Computed values

At the r2SCAN level, Ti2TeS2 (space group P21/m) shows a spectral reflectance R(λ) at 450 nm of 37 %, a spectral reflectance R(λ) at 550 nm of 36 %, a spectral reflectance R(λ) at 633 nm of 35 % and a spectral reflectance R(λ) at 650 nm of 37 %. According to r2SCAN, CaNpZrO6 (space group P-31c) has a valence-band separation Ev1 − Ev2 within the VBM spin channel of 0.00 eV and an absolute energy difference between the majority- and minority-spin VBMs of 0.79 eV. According to r2SCAN, Ag2HgOCl2 (space group Cmc21) has a ΔE_hull of 34 meV atom⁻¹, a cohesive energy of the solid of 2.47 eV per atom, a mass density of 6.23 g/cm3 and a SOC-corrected formation energy of -0.527 eV per atom. According to r2SCAN, FeIrPd (space group P4/nmm) has a minimum Fe–Ir interatomic distance of 2.59 Å and a minimum Fe–Pd interatomic distance of 2.64 Å. According to HSE06, C11H9CdN7O4 (space group P-1) has a calculated smallest direct gap of 4.16 eV and a bandgap calculated with spin–orbit coupling (SOC) of 4.14 eV. At the r2SCAN level, V2WMo (space group P4/mmm) shows an average imaginary part of the interband relative permittivity (800–2500 nm) of 31. At the r2SCAN level, Pd3Se2 (space group Cmcm) shows a minimum Pd–Se interatomic distance of 2.50 Å. At the r²SCAN+rVV10 level, CdIn2I2Cl2 (space group C2/m) shows a DOS-weighted average of E − E_VBM over occupied I 5p states of -1.77 eV, a Cl 3p orbital occupancy per atom of 5.5 and a DOS-weighted average of E − E_VBM over occupied Cl 3p states of -3.20 eV.